Computed values

| crystal | space group | case | functional | remark | result |
|---|---|---|---|---|---|
| rhombohedral GaHgN3O6 | R3, no. 146 | - | SG4 | doubtful | directional harmonic mean hole mass ⟨1/m_h*⟩⁻¹ 2.151 m_e |
| monoclinic In2F3 | C2/m, no. 12 | biaxially strained by +1.5% in the (001) plane, cell otherwise fixed | HSE06 | - | calculated direct band gap 2.991 eV; elastic strain energy 1.594 meV/atom; mean in-plane stress σ_∥ (positive = tensile) 1.221 GPa |
| In2B3N4As | Imm2 | +4.5% biaxial strain in the (001) plane | rev-vdW-DF2 | - | calculated E_g 0.00 eV |
| tetragonal Be4CsAs3 | P4/mmm, no. 123 | using the CsBe4P3 cell parameters | HSE06 | - | calculated E_g 0.83 eV |